First-principles data

Compound  Space group  Case  Method  Remark  Result  expt.
Sc6Rh5Ge  Immm  (001) surface, 20.5 Å film  HSE  -  DOS within ~0.2 eV of EF 0.424 states/eV per atom  -
AgCu2I4  P-42m, #111  -  rev-vdW-DF2  -  DOS within ~0.4 eV of EF 0.783 states/eV per atom  -
NbAuAl  P63/mmc, #194  -  MS0  -  DOS within ~0.4 eV of EF 0.650 states/eV per atom  -
YPd5Al  P4/mmm, #123  -  optPBE-vdW  -  DOS within ~0.4 eV of EF 0.391 states/eV per atom  -
Rh2Zn4GeSi  P-6m2, #187  -  HSE  doubtful: the average over energy may be far from the value at the Fermi level itself, and can even change the other way  DOS within ~0.4 eV of EF 0.161 states/eV per atom  -
HfTiNbSn  -  (110) thin film, film thickness ~12 Å  r²SCAN  -  DOS within ~0.2 eV of EF 0.908 states/eV per atom  -
Na4MgZnCl4Br4  Immm, #71  -  PET-OMat-S (machine-learned potential)  -  bulk modulus B 18 GPa  -
Ba2Ca2Sn2AsP3  Cm, #8  -  HSE  -  heat of formation -0.92 eV atom⁻¹  -
Fr3As  P63/mmc  neutral As vacancy, 24-atom cell, As-rich  HSE  doubtful: it includes the strain energy of another functional's geometry  defect formation energy 1.83 eV  -
BaPb7Si4O16  Pm, #6  -  r²SCAN  doubtful: the cell and its end members may not have kept one structure  energy of mixing ΔE_mix (reference states: Ba2SiO4 and Pb2SiO4, both in space group Pnma) -5.060 meV/atom  -
K4CdBr6  R-3c, #167  neutral point defect Cu_i, cell size N_atoms = 44  N12  doubtful: the moment doesn't fit the electron count, so bands are partly filled on this k-mesh  total spin magnetic moment of the cell 0.747 μ_B; largest local magnetic moment (spin contribution) 0.219 μ_B  -
CdTe  Pnma  (110) surface, 7.9 Å film  GGA-PBEsol  -  conduction band minimum below the vacuum level 3.85 eV  CdTe (zinc blende, F-43m): electron affinity 4.28 eV (300 K)
LaGa2Ge2(11-20)  P-3m1, #164  8.8 Å thick layer  PET-OMat-S (machine-learned potential)  -  surface energy γ 0.70 J/m^2  -
MoPt2Si3  Pmc21, #26  point defect Ag_Pt (10-fold site), 1 out of 8  HSE  -  DOS within ~0.4 eV of EF 0.197 states/eV per atom  -
V5W4Cr(110)  P4/mmm, #123  4.3 Å thick layer  HSE  -  workfunction 4.76 eV  -
Ag2HfCl6  P-31m, #162  two-dimensional (2D) nanosheet, 2-layer-thick film  r2SCAN+D3(BJ)  -  cleavage energy Ecl 0.20 J/m^2  -
ReCr2O6(001)  P42/mnm, #136  9.0 Å thick layer  vdW-DF-C09  -  largest local magnetic moment (spin contribution) 2.766 μ_B  -
In2PSb  P1, #1  neutral point defect In_Sb (site 1 of 2), 32 atoms per supercell, pure elements as reference  GGA-PBEsol  -  defect formation energy 1.38 eV  -
Cd4O2TeSe  I-4, #82  -  MACE-MPA-0 (machine-learned potential)  -  heat of formation -0.78 eV atom⁻¹  -
Mg2STe  P3m1, #156  -  r²SCAN  -  atomic volume 27.7 Å3/atom  -
In5GaAs3Sb3  Cm, #8  neutral point defect Ga_i, 36 atoms per supercell, pure elements as reference  HSE  doubtful: it includes the strain energy of another functional's geometry  defect formation energy 1.66 eV  -
Cu3Au-type NbIr3  -  -  HSE  doubtful: it includes the strain energy of another functional's geometry  heat of formation -0.78 eV atom⁻¹  -
Ba2Al  C2/m, #12  -  vdW-DF2  -  DOS within ~0.2 eV of EF 1.425 states/eV per atom  -
Cr3Si-type V3Pt  -  point defect Bi_V, 1 out of 24  r2SCAN+SOC  -  DOS within ~0.4 eV of EF 1.057 states/eV per atom  -
BaSrNiPtPb6  Amm2  -  LDA  -  DOS within ~0.4 eV of EF 0.442 states/eV per atom  -
CoMnO3  R-3, #148  point defect Fe_Mn, 1 out of 8  optPBE-vdW  doubtful: it includes the strain energy of another functional's geometry  ΔE_sub 1.52 eV  -
BaSrGeO4  P21/m, #11  neutral point defect V_O (site 3 of 3), 28 atoms per supercell, pure elements as reference  SevenNet-l3i5 (machine-learned potential)  -  defect formation energy 3.99 eV  -
NaLiTe  P4/nmm, #129  -  GGA-PBEsol  -  C33 41.80 GPa; C44 14.52 GPa; isotropic Poisson ratio (VRH) 0.249; polycrystalline longitudinal elastic wave velocity vl 3.547 km s⁻¹; isotropic aggregate VS 2.050 km s⁻¹; θD^el 233.6 K  -
Sc3Rh2  P-3m1  (0001) surface, 5.5 Å film  r2SCAN+rVV10  -  workfunction 2.85 eV  -
W2MoVTe8  P3m1, #156  point defect Sb_Te (site 3 of 8), 1 out of 24  r2SCAN+rVV10  -  total spin magnetic moment of the cell 4 μ_B; largest local magnetic moment (spin contribution) 1.424 μ_B  -
SrNiGe2(100)  Cmmm, #65  4.1 Å thick layer  MACE-MPA-0 (machine-learned potential)  doubtful: the cells may differ in a second way, such as a distortion that only some of them made, so their differences needn't come from the stated change  surface energy γ 0.77 J/m^2  -
benitoite-type BaSi4O9  -  point defect Ir_Si (4-fold site), 1 out of 8  HSE  -  a 6.467 Å; c-axis length 9.541 Å; mean distance between the dopant and its 4 nearest neighbours 1.928 Å; per-atom volume change ΔV/V0 2.391 %  -